First-principles data

Task: estimate the PBE result for Sn2LaNaO6 in P4/mmm.
Answer: E_f -2.04 eV/atom

Q: What does MACE-MPA-0 (machine-learned potential) give for CdTlAg4La2 in P4/mmm?
A: The E_f is -0.29 eV/atom.

Task: estimate the PBE+U result for CrLi3F6 in P-4n2.
Answer: E_f -3.14 eV/atom

Q: What does vdW-DF-cx give for PtGe2Te3 in Immm?
A: The E_f is -0.07 eV/atom.

Task: estimate the PBEsol result for BiScSr2O6 in P4/mmm.
Answer: E_f -2.42 eV/atom

Task: estimate the SCAN result for Ag2La in P6/mmm (remark: doubtful: it includes the strain energy of another functional's geometry).
Answer: E_f -0.33 eV/atom

Task: estimate the r2SCAN result for NbZrPb2O6 in P4/mmm (remark: doubtful: it includes the strain energy of another functional's geometry).
Answer: E_f -2.45 eV/atom

Q: What does PET-MAD-S 1.6 (machine-learned potential) give for InGaAsP in Pmm2?
A: The E_f is -0.40 eV/atom.

Q: What does r2SCAN give for W3MoSe5Te3 in Pm (remark: doubtful: it includes the strain energy of another functional's geometry)?
A: The E_f is -0.40 eV/atom.

Q: What does LDA give for WMoS2Se2 in P-6m2?
A: The E_f is -0.87 eV/atom.

Q: What does r2SCAN give for hexagonal potassium bismuthide in P6_3/mmc?
A: The E_f is -0.41 eV/atom.
As measured, it has a formation enthalpy of -226.4 kJ/mol.

Q: What does rev-vdW-DF2 give for SbBN2 in Cmm2?
A: The E_f is 0.24 eV/atom.

Task: estimate the MACE-MPA-0 (machine-learned potential) result for SrBaGe2S6 in P-6m2.
Answer: E_f -0.89 eV/atom

Task: estimate the PET-OMat-S (machine-learned potential) result for WMoN2 in Pmma.
Answer: E_f -0.38 eV/atom

Q: What does PET-OMat-S (machine-learned potential) give for NbMoCo2 in Cmmm?
A: The E_f is 0.00 eV/atom.

Task: estimate the PBE result for NaKGeF6 in F-43m.
Answer: E_f -2.70 eV/atom

Q: What does optB88-vdW give for KCuCl3 in Pm-3m?
A: The E_f is -1.39 eV/atom.
As measured, KCuCl3 (P21/c) has a formation enthalpy of -667 kJ/mol (single crystal, 298.15 K).

Q: What does LDA give for Sn7CuO8 in I4mm?
A: The E_f is -1.42 eV/atom.

Task: estimate the PBEsol result for rocksalt aluminium phosphide in Fm-3m.
Answer: E_f -0.37 eV/atom
Experiment gives AlP (F-43m) a formation enthalpy of -166.5 kJ/mol (single crystal, 298 K).

Q: What does r2SCAN give for WS3 in P6/mmm (remark: doubtful: it includes the strain energy of another functional's geometry)?
A: The E_f is -0.06 eV/atom.

Task: estimate the WC result for Al2LuLaO6 in Imm2 (remark: doubtful: it includes the strain energy of another functional's geometry).
Answer: E_f -3.34 eV/atom

Q: What does PBE give for ZrSi2Ge3 in I-4m2 (remark: doubtful: it includes the strain energy of another functional's geometry)?
A: The E_f is 0.25 eV/atom.

Q: What does PBE give for WVCN in R3m?
A: The E_f is -0.34 eV/atom.

Q: What does PBEsol give for Na3InSe2 in Pmmm?
A: The E_f is -0.57 eV/atom.